Computed values

Formula & Space group & Method & Result \\
\hline
SrCaBi & I4/mmm, #139 & r2SCAN+rVV10 & density 5.24 g/cm³; cohesive energy 3.24 eV/atom \\
LaTh2 & I4/mmm, #139 & r2SCAN & density 10.05 g/cm³; cohesive energy 5.23 eV/atom; states at Fermi level 1.508 per eV per atom \\